{"compound": "Sb2Te5", "system": "neutral Sb vacancy in a sheet, 35-atom cell, Sb-rich", "method": "PBEsol", "defect formation energy [eV]": 1.13}
{"compound": "BaSr8As6", "space_group": "R-3", "system": "neutral Sr vacancy (12-fold site), 30-atom host supercell, chemical potentials taken from the elemental phases", "method": "HSE06", "remark": "doubtful: it includes the strain energy of another functional's geometry", "defect formation energy [eV]": 3.20}
{"compound": "MgNi4Al8", "space_group": "C2/m", "system": "neutral Ni on the Al site (10-fold site), 26-atom host supercell, chemical potentials taken from the elemental phases", "method": "MACE-MPA-0 (machine-learned potential)", "defect formation energy [eV]": -0.43}
{"compound": "TiSn3S4Se4", "space_group": "Pm", "system": "neutral S vacancy (site 1 of 4), 24-atom host supercell, chemical potentials taken from the elemental phases", "method": "LDA", "remark": "doubtful: it includes the strain energy of another functional's geometry", "defect formation energy [eV]": 1.66}
{"compound": "Y2ScZr3N6", "space_group": "C2/m", "system": "neutral N interstitial, 36-atom host supercell, chemical potentials taken from the elemental phases", "method": "PBEsol", "defect formation energy [eV]": 2.59}
{"compound": "2H-niobium ditelluride", "system": "neutral Te interstitial, Te-rich environment, 24 atoms per supercell", "method": "mBEEF", "remark": "doubtful: it includes the strain energy of another functional's geometry", "defect formation energy [eV]": 1.38}
{"compound": "MnCr2TeO8", "space_group": "Cmmm", "system": "neutral Cr vacancy, 24-atom host supercell, chemical potentials taken from the elemental phases", "method": "r²SCAN", "remark": "not the ground state; doubtful", "defect formation energy [eV]": 7.76}
{"compound": "W6IrCo", "space_group": "Pm-3", "system": "neutral Co-on-Ir antisite, 32-atom cell, from the pure elements", "method": "MS-B86bl", "remark": "doubtful: it includes the strain energy of another functional's geometry", "defect formation energy [eV]": 0.60}
{"compound": "Ba4Ca3Mg", "space_group": "P4/mmm", "system": "neutral Ca vacancy (12-fold site), 32-atom cell, from the pure elements", "method": "PBEsol", "defect formation energy [eV]": 0.82}
{"compound": "CsKPdH2", "space_group": "I4mm", "system": "neutral H vacancy (5-fold site), 25-atom host supercell, chemical potentials taken from the elemental phases", "method": "MS-PBEl", "defect formation energy [eV]": 1.39}
{"compound": "TaNb6C3N4", "space_group": "Cm", "system": "neutral Nb vacancy (site 4 of 6), 42-atom host supercell, chemical potentials taken from the elemental phases", "method": "vdW-DF", "remark": "doubtful: it includes the strain energy of another functional's geometry", "defect formation energy [eV]": 3.67}
{"compound": "Hf2Mo3Cr", "space_group": "R-3m", "system": "neutral Mo-on-Cr antisite, 24-atom cell, from the pure elements", "method": "PBEsol", "defect formation energy [eV]": -0.13}
{"compound": "SnZrNb2S8", "space_group": "P3m1", "system": "neutral Nb vacancy (site 1 of 2), 48-atom host supercell, chemical potentials taken from the elemental phases", "method": "r2SCAN+D3(BJ)", "defect formation energy [eV]": 4.70}
{"compound": "Ca5TaN4F2", "space_group": "Amm2", "system": "neutral N interstitial, 36-atom cell, from the pure elements", "method": "r2SCAN+SOC", "remark": "doubtful: it includes the strain energy of another functional's geometry", "defect formation energy [eV]": -3.05}
{"compound": "TiWMo2Si8", "space_group": "P4/mmm", "system": "neutral Ti vacancy, 48-atom host supercell, chemical potentials taken from the elemental phases", "method": "PBEsol", "defect formation energy [eV]": 4.18}
{"compound": "Y6Zn5Al", "space_group": "Cmmm", "system": "neutral Zn vacancy (site 3 of 3), 36-atom host supercell, chemical potentials taken from the elemental phases", "method": "BEEF-vdW", "remark": "doubtful: it includes the strain energy of another functional's geometry", "defect formation energy [eV]": 1.42}